| Formula | Case | Theory | Remark | Deformation energy of the surface [eV] | Deformation energy of the adsorbate [eV] | Interaction energy of the deformed adsorbate and surface [eV] | Nonlocal dispersion term of the adsorption energy [eV] |
|---|---|---|---|---|---|---|---|
| acetone adsorbed on dried amorphous SiO2, with strained, exposed Si and 1.4 free OH per nm² | coverage 0.69 per nm², intact | r2SCAN+rVV10 | one small patch, and a learned potential made the glass; the surface is metastable, as it has a lower form; at best metastable, as a reacted form is lower in r2SCAN+rVV10 | 0.98 | 0.12 | -2.53 | -0.24 |